Calculated properties

compound; symmetry; system; method; remark; result
AlO4W; No. 65; bromine at the tungsten position, 1/4 substitution; rev-vdW-DF2; doubtful: the average over energy may be far from the value at the Fermi level itself, and can even change the other way; DOS near EF (about ±0.4 eV) 0.220 states/eV per atom
trigonal Hf3Co2NiSi3; P3m1, No. 156; (11-20) facet, 5.9 Å thick layer; r²SCAN+rVV10; -; calculated bandgap energy 0.0 eV